DFT results

r²SCAN+rVV10 run on CdGaPS (R3m) finished: lattice thermal conductivity along a at 300 K by the Boltzmann equation in r2SCAN = 20.85 W/(m K), lattice thermal conductivity along b at 300 K by the Boltzmann equation in r2SCAN = 20.85 W/(m K), lattice thermal conductivity along c at 300 K by the Boltzmann equation in r2SCAN = 15.56 W/(m K), free path beyond which half of the heat is carried at 300 K by the Boltzmann equation in r2SCAN = 106.6 nm, mean lattice thermal conductivity with one isotope of each element at 300 K by the Boltzmann equation in r2SCAN = 20.14 W/(m K), share of the heat-carrying phonons' scattering that is by four-phonon collisions at 300 K by the Boltzmann equation in r2SCAN = 18.1 %
r2SCAN run on B₂W₃ (Cmmm) finished: formation energy = -0.29 eV per atom
r²SCAN+rVV10 run on FeLa₆Tl₂ (P6̄2m) finished: formation energy = -0.25 eV per atom
strained cells' stresses (r²SCAN) run on AgGaO2 (Pna21) finished: longitudinal modulus, as AMSET was given it = 134 GPa
r²SCAN+rVV10 run on yttrium oxyorthogermanate (Y₂GeO₅) (C2/c) finished: theoretical band gap = 4.76 eV
derived from AMSET without the carriers' screening of phonons (r²SCAN's bands fitted to HSE06's, with spin-orbit coupling), and from the phonons' Boltzmann equation (r²SCAN) run on sodium monophosphide (NaP) (P2₁2₁2₁) finished: peak figure of merit with holes at 600 K for the lattice scaled from 300 K = 0.263
r²SCAN+rVV10 run on AuCuMgSiTe₄ (I4̄), (101)-oriented surface (remark: perhaps lowered by a distortion) finished: surface energy = 0.42 J/m²
PBEsol run on FLa₄N₃ (Pm3̄m) finished: phonon-limited resistivity at 300 K = 36.7 μΩ cm
HSE06+D3 run on copper thiophosphate (Cu₃PS₄) (Pmn2₁) finished: formation energy = -0.39 eV per atom
r2SCAN run on C₂Ho₂Te (C2/m) finished: formation energy = -0.93 eV per atom
r2SCAN run on Au₃CePt₂ (Imm2) (remark: the magnetic order is undecided) finished: magnetic moment = 0.00 μB per atom
r²SCAN+rVV10 run on LaTe2 (Pma2), (210) surface finished: surface energy = 0.59 J/m²